Simulation summary

According to r²SCAN on r²SCAN+rVV10 geometries, a surface Si atom (bonded to 3 C, and to O of the adsorbate; level with the adsorbate-free surface's top heavy atom) beside intact adsorbed acetic acid on bare 4H-SiC(11-20) (coverage 0.93 per nm²) (remark: at best metastable, as a reacted form is lower) has a Si Bader charge (ground state) of 2.90 e and a Bader charge of Si with the core hole (hole charge included) of 2.21 e.